First-principles data

Crystal & System & Functional & Remark & Energy of the transition state relative to the gas-phase reactant [eV] & Energy of the transition state less that on the clean surface, both relative to the gas [eV] \\
\hline
reaction Ru(CH2CHCHCH2)(PhEt)* → Ru(PhEt)* + CH2CHCHCH2* on Ru(0001) precovered with 3.8 NH per nm² & 1.59 nm² cell, PhEt: ethylbenzene & r2SCAN+rVV10//rev-vdW-DF2 & the same calculation in rev-vdW-DF2 missed its lab check on clean surfaces' barriers; the barrier may be far too high, as the path may not begin at the reactant's lowest pose; DFT didn't follow the whole path & -1.89 & 1.56 \\